DFT results

Crystal	Case	Method	Remark	Unsigned vacuum potential jump ΔV_vac between opposite faces [eV]
slab model of the orthorhombic Pbcn HfO2 (010) surface (free-standing, 6 cation layers)	indexed on a 4.9 × 5.7 × 5.2 Å cell, with 1 H2O taken up on each face per 25 Å² cell	PBEsol on r2SCAN+rVV10 geometries	not checked against measurements; it may have no barrier to the lower form; sensitive to the arrangement of H; only metastable	0.00
slab model of the monoclinic Hf0.5Zr0.5O2 (-111) surface (P21/c, free-standing, 5 cation layers)	Hf and Zr in alternate planes, with 5 H2O taken up on each face per 44 Å² cell	r2SCAN on r2SCAN+rVV10 geometries	not checked against measurements; some molecules are loosely bound and turn easily; sensitive to the arrangement of H	0.19